{"formula": "m-hafnia", "case": "pair made of an oxygen interstitial and a zirconium dopant on a hafnium site, charge +2, C1 symmetry, atom: the defect's O, with 2 O and 2 Hf as neighbours", "xc": "r2SCAN", "single-atom (Einstein) wavenumber (stiffest axis, with all other atoms held) [cm-1]": 629, "single-atom (Einstein) wavenumber (middle axis, with all other atoms held) [cm-1]": 488, "single-atom (Einstein) wavenumber (softest axis, with all other atoms held) [cm-1]": 347}
{"formula": "diamond cubic Si", "sg": "Fd-3m", "case": "Se on Si's site next to interstitial Cl, charge +1, Cs symmetry, atom: the defect's Cl, with 1 Si as neighbours", "xc": "r2SCAN", "single-atom (Einstein) wavenumber (stiffest axis, with all other atoms held) [cm-1]": 436, "single-atom (Einstein) wavenumber (middle axis, with all other atoms held) [cm-1]": 103, "single-atom (Einstein) wavenumber (softest axis, with all other atoms held) [cm-1]": 63}
{"formula": "4H-silicon carbide", "sg": "P63mc", "case": "pair made of a chlorine dopant on a carbon site and a boron dopant on a silicon site, 4H polytype, charge +2, Cs symmetry, atom: the defect's B, with 3 C as neighbours", "xc": "HSE06 at r²SCAN's lattice", "single-atom (Einstein) wavenumber (stiffest axis, with all other atoms held) [cm-1]": 761}
{"formula": "β-Si3N4", "sg": "P63/m", "case": "C on Si's site next to O on N's site, charge 0, Cs symmetry, atom: the defect's O, with 2 Si as neighbours", "xc": "r2SCAN", "single-atom (Einstein) wavenumber (stiffest axis, with all other atoms held) [cm-1]": 889, "single-atom (Einstein) wavenumber (middle axis, with all other atoms held) [cm-1]": 528, "single-atom (Einstein) wavenumber (softest axis, with all other atoms held) [cm-1]": 360}
{"formula": "IGZO", "sg": "P2/m", "case": "pair made of a missing oxygen atom and a nitrogen dopant on an oxygen site, Ga and Zn ordered in rows, charge -1, C1 symmetry, atom: the defect's N, with 2 Ga and 2 Zn as neighbours", "xc": "r2SCAN", "single-atom (Einstein) wavenumber (stiffest axis, with all other atoms held) [cm-1]": 715, "single-atom (Einstein) wavenumber (middle axis, with all other atoms held) [cm-1]": 614, "single-atom (Einstein) wavenumber (softest axis, with all other atoms held) [cm-1]": 484}